Formula	Case	Functional	Remark	Effective coordination number in cation layer 1 (counted from the polarization's positive face)	Effective coordination number in cation layer 2 (counted from the polarization's positive face)	Effective coordination number in cation layer 3 (counted from the polarization's positive face)	Effective coordination number in cation layer 4 (counted from the polarization's positive face)	Effective coordination number in cation layer 5 (counted from the polarization's positive face)
freestanding polar orthorhombic (Pmn2_1) HfO2 (011) slab with 5 cation layers	indices for (a, b, c) = (3.4, 5.1, 3.8) Å, substitutional NH on O sites, 2 per 43 Å² on each side	r²SCAN+rVV10	not checked against measurements; it may have no barrier to the lower form; only metastable	5.6	6.4	6.3	6.5	5.6